DFT results

B3LYP-D4/C-PCM with no outer waters predicts that [Ce(C$_{2}$O$_{4}$)(H$_{2}$O)$_{7}$]+ in aqueous media (capped square antiprismatic, doublet, ligand bound by 2 carboxyl O; ligand, in any protonation state: oxalate) has a shortest Ce–O bond distance to the ligand's carboxyl O of 2.449 Å, a greatest interatomic distance between cerium and a carboxyl oxygen bonded to it of 2.495 Å, a shortest Ce–O(water) distance of 2.617 Å and a longest Ce–water bond distance of 2.641 Å.